First-principles data

Formula & Symmetry & Case & Functional & Result \\
\hline
ZnO & - & Al_Zn–Va_Zn center, charge 0, spin 1/2, about C1 symmetry, nucleus: Zn with 4 O at 1.93 to 2.01 Å, 2.01 Å from the atom with the most spin & DD-PBE0 on HSE06 geometries & ⁶⁷Zn quadrupolar coupling constant C_Q 17.2 MHz; net unpaired spin inside the atomic Voronoi polyhedron 0.008 electrons \\
InGaZnO₄ & #10 & Zn_In, Ga and Zn ordered in rows, charge 0, spin 1/2, on the In site with 6 O at a mean 2.19 Å, about C2h symmetry, nucleus: Zn with 6 O at 2.04 to 2.29 Å, part of the defect, 2.04 Å from the atom with the most spin & HSE06 & ⁶⁷Zn quadrupolar coupling constant C_Q 9.05 MHz; quadrupolar asymmetry parameter η_Q 0.04; net unpaired spin inside the atomic Voronoi polyhedron 0.093 electrons; integrated s spin density inside the atomic PAW sphere -0.023 electrons; atomic p spin population ρ_p (PAW sphere) -0.019 electrons; N_d↑ − N_d↓ in the atom's PAW sphere 0.139 electrons \\